RPBE//r²SCAN+rVV10 predicts that the removal of one surface atom as GeF4(g) on fluorinated rutile GeO2(110), with 5.6 terminal F and 5.6 bridging F per nm², after adsorbing 7.5 HF per nm² (1.07 nm² cell) (remark: not checked against measurements; a rebuilt layer, which a real surface needn't reach; an upper bound; sensitive to the slab's thickness) has a minimum removal energy over the sites sampled, any ligands coming from the surface of -0.56 eV.
rev-vdW-DF2//r²SCAN+rVV10 gives the removal of one surface atom as Ru(g) on Ru(101̄0) surface carrying 4.4 adsorbed bromine atoms per nm², with no termination before adsorption (in-plane supercell area: 0.92 nm2) (remark: not checked against measurements; an upper bound; its electronic state is in doubt; r2SCAN+rVV10's magnetism here may be an artefact) a minimum removal energy over the sites sampled, any ligands coming from the surface of 8.36 eV.
RPBE//r²SCAN+rVV10 predicts that the removal of one surface atom as SrF2(g) on reconstructed hydroxylated tetragonal SrTiO₃(001), SrO-terminated, with OH bridging two Sr and lattice OH, after adsorbing 1.7 HF per nm² (in-plane supercell area: 1.21 nm2) (remark: not checked against measurements; an upper bound) has a minimum removal energy over the sites sampled, any ligands coming from the surface of 2.90 eV.
rev-vdW-DF2//r²SCAN+rVV10 gives the removal of one surface atom as AsCl3(g) on initially bare GaAs(110), after adsorbing 4.4 HCl per nm² (1.35 nm² cell) (remark: not checked against measurements; an upper bound) a minimum removal energy over the sites sampled, any ligands coming from the surface of 4.82 eV.
HSE06//r²SCAN+rVV10 predicts that the removal of one surface atom as SiH2(g) on (2×1)-reconstructed Si₀.₅Ge₀.₅(100) surface with every dimer atom capped by a single H, after adsorbing 6.5 × 10¹⁴ O atoms/cm² (in-plane supercell area: 1.23 nm2) (remark: not checked against measurements; a rebuilt layer, which a real surface needn't reach; an upper bound; one random arrangement of the alloy) has a minimum removal energy over the sites sampled, any ligands coming from the surface of 4.56 eV.
rev-vdW-DF2//r²SCAN+rVV10 predicts that the removal of one surface atom as Ge(g) on Ge(111) whose top Ge atoms each carry one H, after 0.8 O per nm² have adsorbed (in-plane supercell area: 1.25 nm2) (remark: not checked against measurements; an upper bound) has a minimum removal energy over the sites sampled, any ligands coming from the surface of 5.41 eV.
rev-vdW-DF2//r²SCAN+rVV10 predicts that the removal of one surface atom as NH3(g) on GaN(0001), with OH on three in four of the top Ga atoms and H2O on the rest, after adsorbing 7.6 HCl per nm² (1.05 nm² cell) (remark: not checked against measurements; a rebuilt layer, which a real surface needn't reach; an upper bound; the polar slab has an unscreened field; the starting surface has a lower form) has a minimum removal energy over the sites sampled, any ligands coming from the surface of 1.67 eV.
RPBE//r²SCAN+rVV10 gives the removal of one surface atom as WO2F2(g) on initially adsorbate-free monoclinic WO₃(001) after uptake of 2.8 HF per nm² (in-plane supercell area: 1.08 nm2) (remark: not checked against measurements; an upper bound) a minimum removal energy over the sites sampled, any ligands coming from the surface of 1.18 eV.
rev-vdW-DF2//r²SCAN+rVV10 predicts that the removal of one surface atom as Rh(g) on initially bare Rh(100), after adsorbing 0.9 F per nm² (1.15 nm² cell) (remark: not checked against measurements; an upper bound) has a minimum removal energy over the sites sampled, any ligands coming from the surface of 6.67 eV.
RPBE//r²SCAN+rVV10 predicts that the removal of one surface atom as Ti(g) on reconstructed C54 TiSi₂(001) slab with 0.6 N per nm² adsorbed (in-plane supercell area: 1.57 nm2) (remark: not checked against measurements; a rebuilt layer, which a real surface needn't reach; an upper bound) has a minimum removal energy over the sites sampled, any ligands coming from the surface of 6.57 eV.
rev-vdW-DF2//r²SCAN+rVV10 predicts that the removal of one surface atom as ZrF(g) on initially bare ZrN(100), after adsorbing 1.2 F per nm² (0.84 nm² cell) (remark: not checked against measurements; an upper bound) has a minimum removal energy over the sites sampled, any ligands coming from the surface of 8.66 eV.
HSE06//r²SCAN+rVV10 gives the removal of one surface atom as YBr3(g) on initially bare bixbyite Y₂O₃(111) surface at an adsorbed HBr coverage of 3.1 nm⁻² (in-plane supercell area: 1.94 nm2) (remark: not checked against measurements; a rebuilt layer, which a real surface needn't reach; an upper bound) a minimum removal energy over the sites sampled, any ligands coming from the surface of 6.37 eV.